Simulation summary

La4Pd12Au in Im-3m / r²SCAN / plasma energy 3.58 eV / v_F,rms 6.66 ×10⁵ m/s / ρλ 26.4 ×10⁻¹⁶ Ω m²
tetragonal Zr4Cu3 in I4/mmm, #139 / r²SCAN / plasma energy 3.91 eV / v_F,rms 3.99 ×10⁵ m/s / ρλ 13.9 ×10⁻¹⁶ Ω m² / minimum plasma frequency 3.23 eV / largest principal value of ω_p 4.21 eV / product of bulk resistivity and mean free path (ρ_0λ) along the optimal axis 11.7 ×10⁻¹⁶ Ω m²
monoclinic TaVWMo3 in P2_1/m, #11 / r²SCAN / plasma energy 6.45 eV / v_F,rms 7.06 ×10⁵ m/s / ρλ 8.95 ×10⁻¹⁶ Ω m² / minimum plasma frequency 6.15 eV / largest principal value of ω_p 6.99 eV / product of bulk resistivity and mean free path (ρ_0λ) along the optimal axis 7.69 ×10⁻¹⁶ Ω m²
Pd2TaAl in P4/mmm / r²SCAN / plasma energy 6.28 eV / v_F,rms 6.53 ×10⁵ m/s / ρλ 8.54 ×10⁻¹⁶ Ω m² / minimum plasma frequency 5.64 eV / largest principal value of ω_p 6.57 eV / product of bulk resistivity and mean free path (ρ_0λ) along the optimal axis 7.57 ×10⁻¹⁶ Ω m²
tetragonal ScCuAg in P4/nmm, #129 / r²SCAN / plasma energy 4.03 eV / v_F,rms 5.57 ×10⁵ m/s / ρλ 17.5 ×10⁻¹⁶ Ω m² / minimum plasma frequency 3.27 eV / largest principal value of ω_p 4.37 eV / product of bulk resistivity and mean free path (ρ_0λ) along the optimal axis 14.7 ×10⁻¹⁶ Ω m²
monoclinic Cu3V4Se8 in Cm, #8 / r²SCAN / plasma energy 0.69 eV / v_F,rms 1.50 ×10⁵ m/s / ρλ 179 ×10⁻¹⁶ Ω m² / minimum plasma frequency 0.55 eV / largest principal value of ω_p 0.83 eV / product of bulk resistivity and mean free path (ρ_0λ) along the optimal axis 130 ×10⁻¹⁶ Ω m²
tetragonal Zr6FeZn in I4/mmm, #139 / r²SCAN / plasma energy 2.89 eV / v_F,rms 2.96 ×10⁵ m/s / ρλ 18.5 ×10⁻¹⁶ Ω m² / minimum plasma frequency 2.09 eV / largest principal value of ω_p 3.21 eV / product of bulk resistivity and mean free path (ρ_0λ) along the optimal axis 14.8 ×10⁻¹⁶ Ω m²
CaC2-type ytterbium dicarbide / r²SCAN / plasma energy 2.80 eV / v_F,rms 1.96 ×10⁵ m/s / ρλ 21.8 ×10⁻¹⁶ Ω m² / minimum plasma frequency 2.57 eV / largest principal value of ω_p 3.22 eV / product of bulk resistivity and mean free path (ρ_0λ) along the optimal axis 18.9 ×10⁻¹⁶ Ω m²
Nb5W2Mo5 in C2/m / r²SCAN / plasma energy 6.65 eV / v_F,rms 7.46 ×10⁵ m/s / ρλ 8.74 ×10⁻¹⁶ Ω m² / minimum plasma frequency 6.51 eV / largest principal value of ω_p 6.85 eV / product of bulk resistivity and mean free path (ρ_0λ) along the optimal axis 8.39 ×10⁻¹⁶ Ω m²
Dy2ReC2 in Pnma / r²SCAN / plasma energy 2.51 eV / v_F,rms 3.13 ×10⁵ m/s / ρλ 27.5 ×10⁻¹⁶ Ω m² / minimum plasma frequency 2.22 eV / largest principal value of ω_p 2.81 eV / product of bulk resistivity and mean free path (ρ_0λ) along the optimal axis 21.2 ×10⁻¹⁶ Ω m²
triple perovskite NaBa3Os2O9 / r²SCAN / plasma energy 0.57 eV / v_F,rms 0.80 ×10⁵ m/s / ρλ 133 ×10⁻¹⁶ Ω m² / minimum plasma frequency 0.48 eV / largest principal value of ω_p 0.71 eV / product of bulk resistivity and mean free path (ρ_0λ) along the optimal axis 92.0 ×10⁻¹⁶ Ω m²
rhombohedral RuRh2IrGa4 in R-3m, #166 / r²SCAN / plasma energy 5.05 eV / v_F,rms 8.60 ×10⁵ m/s / ρλ 18.0 ×10⁻¹⁶ Ω m² / minimum plasma frequency 4.81 eV / largest principal value of ω_p 5.16 eV / product of bulk resistivity and mean free path (ρ_0λ) along the optimal axis 17.3 ×10⁻¹⁶ Ω m²
rhombohedral Ba2Pd6GaAl in R-3m, #166 / r²SCAN / plasma energy 0.50 eV / v_F,rms 1.95 ×10⁵ m/s / ρλ 432 ×10⁻¹⁶ Ω m² / minimum plasma frequency 0.33 eV / largest principal value of ω_p 0.57 eV / product of bulk resistivity and mean free path (ρ_0λ) along the optimal axis 344 ×10⁻¹⁶ Ω m²
orthorhombic ZrWAl in Imma, #74 / r²SCAN / plasma energy 4.05 eV / v_F,rms 3.84 ×10⁵ m/s / ρλ 12.6 ×10⁻¹⁶ Ω m² / minimum plasma frequency 3.91 eV / largest principal value of ω_p 4.18 eV / product of bulk resistivity and mean free path (ρ_0λ) along the optimal axis 12.2 ×10⁻¹⁶ Ω m²
tetragonal Ni8In2As in P4/mmm, #123 / r²SCAN / plasma energy 2.84 eV / v_F,rms 2.42 ×10⁵ m/s / ρλ 19.3 ×10⁻¹⁶ Ω m² / minimum plasma frequency 2.77 eV / largest principal value of ω_p 2.87 eV / product of bulk resistivity and mean free path (ρ_0λ) along the optimal axis 18.0 ×10⁻¹⁶ Ω m²
trigonal Pd4Cu2Zn3 in P-3m1, #164 / r²SCAN / plasma energy 5.97 eV / v_F,rms 8.52 ×10⁵ m/s / ρλ 12.2 ×10⁻¹⁶ Ω m² / minimum plasma frequency 4.93 eV / largest principal value of ω_p 6.42 eV / product of bulk resistivity and mean free path (ρ_0λ) along the optimal axis 11.0 ×10⁻¹⁶ Ω m²
Ni7ZnP2 in I4/mmm / r²SCAN / plasma energy 4.08 eV / v_F,rms 3.88 ×10⁵ m/s / ρλ 12.8 ×10⁻¹⁶ Ω m² / minimum plasma frequency 3.90 eV / largest principal value of ω_p 4.42 eV / product of bulk resistivity and mean free path (ρ_0λ) along the optimal axis 11.1 ×10⁻¹⁶ Ω m²
monoclinic Y10Si3Se7 in C2/m, #12 / r²SCAN / plasma energy 3.91 eV / v_F,rms 6.81 ×10⁵ m/s / ρλ 22.6 ×10⁻¹⁶ Ω m² / minimum plasma frequency 3.66 eV / largest principal value of ω_p 4.10 eV / product of bulk resistivity and mean free path (ρ_0λ) along the optimal axis 20.7 ×10⁻¹⁶ Ω m²
orthorhombic Sc3Rh4As4 in Immm, #71 / r²SCAN / plasma energy 2.72 eV / v_F,rms 3.40 ×10⁵ m/s / ρλ 24.4 ×10⁻¹⁶ Ω m² / minimum plasma frequency 2.02 eV / largest principal value of ω_p 3.35 eV / product of bulk resistivity and mean free path (ρ_0λ) along the optimal axis 16.9 ×10⁻¹⁶ Ω m²
tetragonal V2MoMn3 in P4/mmm, #123 / r²SCAN / plasma energy 4.54 eV / v_F,rms 3.54 ×10⁵ m/s / ρλ 9.34 ×10⁻¹⁶ Ω m² / minimum plasma frequency 4.08 eV / largest principal value of ω_p 4.76 eV / product of bulk resistivity and mean free path (ρ_0λ) along the optimal axis 8.56 ×10⁻¹⁶ Ω m²
monoclinic La6C2NF3 in C2/m, #12 / r²SCAN / plasma energy 3.80 eV / v_F,rms 5.47 ×10⁵ m/s / ρλ 19.5 ×10⁻¹⁶ Ω m² / minimum plasma frequency 3.05 eV / largest principal value of ω_p 4.17 eV / product of bulk resistivity and mean free path (ρ_0λ) along the optimal axis 16.6 ×10⁻¹⁶ Ω m²
orthorhombic Ti6ZnC4 in Cmcm, #63 / r²SCAN / plasma energy 2.76 eV / v_F,rms 3.18 ×10⁵ m/s / ρλ 21.6 ×10⁻¹⁶ Ω m² / minimum plasma frequency 1.91 eV / largest principal value of ω_p 3.53 eV / product of bulk resistivity and mean free path (ρ_0λ) along the optimal axis 13.5 ×10⁻¹⁶ Ω m²
Hf2VB6 in P6/mmm / r²SCAN / plasma energy 3.58 eV / v_F,rms 4.69 ×10⁵ m/s / ρλ 19.6 ×10⁻¹⁶ Ω m² / minimum plasma frequency 3.38 eV / largest principal value of ω_p 3.96 eV / product of bulk resistivity and mean free path (ρ_0λ) along the optimal axis 15.4 ×10⁻¹⁶ Ω m²
tetragonal BaMnAgAs2 in I-4m2, #119 / r²SCAN / plasma energy 2.93 eV / v_F,rms 5.54 ×10⁵ m/s / ρλ 32.5 ×10⁻¹⁶ Ω m² / minimum plasma frequency 2.33 eV / largest principal value of ω_p 3.19 eV / product of bulk resistivity and mean free path (ρ_0λ) along the optimal axis 27.8 ×10⁻¹⁶ Ω m²